First-principles data

orthorhombic Mo₅Nb(021) in #65 was studied in r²SCAN+rVV10, where its surface energy equals 3.54 J/m2.
Within HSE06 hybrid DFT, rhombohedral Sn₃SrS₄ in #166 is found to have a calculated least direct gap of 0.55 eV.
huntite-type yttrium gallium borate was studied in r2SCAN meta-GGA, where its electronic permittivity by r2SCAN equals 3.33.
Within DFT-LDA, Hf4PdC3 in R-3m (compare: mixture) is found to have a volume in LDA of 13.49 Å³ per atom and a formation energy in LDA of -0.907 eV per atom.